Simulation summary

When a gallium vacancy near the interface of SiO2 with the two polar faces of Al0.25Ga0.75N (0.8 Å into the Al0.25Ga0.75N from interface 1, the metal face, (0001), of Al0.25Ga0.75N against SiO2, at a site bonded to 3 N + 1 O) is calculated with HSE06 hybrid DFT (remark: one site in one model; a metastable level; includes a wider rearrangement of the stack; this method missed its lab check; includes rebonding), the defect transition level above the valence band of Al0.25Ga0.75N for charge 0 → +1, without lattice relaxation after the transition is 0.20 eV, the energy gained by relaxing the defect in charge state +1 from the geometry of charge state 0 is 2.06 eV and the ΔQ = (Σ mi ΔR_i²)^½ between charge states +1 and 0 is 26.3 amu^½ Å.